Crystal; Space group; Case; Theory; Remark; Calculated band gap [eV]
MgZnS2; I-42d; uniaxially strained by +1% along [110]; DFT (PBEsol); -; 2.64
LaCoAl6; P4/mmm; -; HSE06 hybrid DFT; -; 0.00
Ba2GeS4; Ama2; -; HSE06 hybrid DFT; -; 3.73
PtAu5; Cmmm; -; DFT (PBEsol); -; 0.00
Cd4HgS4Se; R3m; -; SG4; -; 0.43
Pd6In3HfGa2; Cmmm; -; r²SCAN+SOC; -; 0.00
VRuTaO6; P42nm; -; LC-ωPBE; doubtful; 6.60
Ti4N3; R-3m; -; rev-vdW-DF2; -; 0.00